DFT results

CdP2 (space group I4122), carriers: holes, per-atom: 0.1 / DFT (r2SCAN) / superconducting temperature with 0.1 holes per atom in r2SCAN: 5.6 K / superconducting temperature by anisotropic theory with 0.1 holes per atom in r2SCAN: 6.3 K / electron-phonon coupling λ with 0.1 holes per atom in r2SCAN: 0.75 / logarithmic mean energy of the phonons that couple with 0.1 holes per atom in r2SCAN: 13.4 meV